Calculated properties

compound; symmetry; system; method; remark; DOS within ~0.4 eV of E_F [states/eV per atom]
orthorhombic Ti₃NbSi₈; Amm2; As atom occupying a Si lattice site (next to 2 Nb, 4 Si and 2 Ti), As doping level: 12.5%; DFT-r2SCAN; -; 0.399
rhombohedral InAlB₂P₄; R3m; neutral vacancy on the Al sublattice, 32-site supercell; DFT-r2SCAN; -; 0.202
orthorhombic HfTiN; Cmmm; -; DFT-PBEsol; -; 0.473
trigonal Hf₃WAl₂C₂; P3m1; Si atom occupying a C lattice site (next to 3 Hf and 3 W), Si doping level: 25%; DFT-PBE; -; 0.411
Mo6IrPt; Pm-3; Ag substituting for Pt, 1 in 4; DFT-PBE; doubtful: the average over energy may be far from the value at the Fermi level itself, and can even change the other way; 1.074
Co3Pt5GeSi7; Pm; -; DFT (LDA); -; 0.262
HfTiSi4; F222; neutral Si vacancy (14-fold site), 36-atom cell; DFT-PBEsol; -; 0.414
tetragonal InLiO; P4/mmm; neutral In on the Li site, -1.5% biaxial strain in the (001) plane of the ordered structure, 24-atom supercell; DFT-PBEsol; -; 0.153
AuAl; P21/m; (010) surface, 3.5 Å film; DFT-PBEsol; doubtful; 0.428
rhombohedral Zr₂Sn₆AsTe₁₅; R3m; -; DFT-r2SCAN; -; 0.505
ZrWC2; R-3m; V substituting for Zr, 1 in 7; DFT-PBEsol; -; 0.357
orthorhombic Ti₂SiGe; Pmmm; neutral vacancy on the Ti sublattice (site 2 of 2), 32-site supercell; DFT-PBE; -; 0.696